Computed values

When a C atom (in C2H6N; bonded to 3 H and N; one of 2 alike) of reacted Zr(NMe2)4 (split into C6H18FN3Zr (with F from the slab, on O and Si) and C2H6N (on Si)) on α-cristobalite SiO2(101) at a surface fluorine coverage of 4.9 nm⁻² (at a coverage of 0.61/nm²) is calculated with PBEsol ΔSCF on r2SCAN+rVV10 geometries (remark: its lab check passed, but had no case like this; other products may be lower), the C 1s binding energy (referenced to the vacuum level of the adsorbate-free surface, calibrated to one measured line) is 291.70 eV.
We ran PBEsol ΔSCF on r2SCAN+rVV10 geometries on a C atom (bonded to 3 H and N; one of 10 alike) of intact adsorbed Ta(NMe2)5 on amorphous HfO2 with 6.7 OH per nm² (coverage 0.84 per nm²) (remark: its lab check passed, but had no case like this; one small patch, and a learned potential made the glass; a bond of the surface opens) and found that its C 1s binding energy (referenced to the vacuum level of the adsorbate-free surface, calibrated to one measured line) is 289.92 eV.